orthorhombic Cr2SnSe5 (No. 36) | r²SCAN+rVV10 | computed band-gap energy 0.56 eV